crystal; space group; method; result
Ti2AuC MAX phase; -; r²SCAN; "mass density 9.14 g/cm3; energy relative to the most stable decomposition products 34 meV/atom; energy of cohesion 5.83 eV atom⁻¹; total DOS at the Fermi energy 0.83 per eV per atom"
Hf2C; P42/mnm; r²SCAN; "mass density 12.50 g/cm3; energy of cohesion 7.48 eV atom⁻¹; total DOS at the Fermi energy 0.505 per eV per atom"